Simulation summary

compound; space group; system; theory; WF [eV]
NiCuAl2(110) surface; P4/mmm, tetragonal; film thickness 8.2 Å; DFT (PBEsol); 4.7
CaCd3; -; slab cut parallel to the (111) plane, approximately 13 Å thick, with Bi on the outermost Ca sites; DFT (PBEsol); 3.9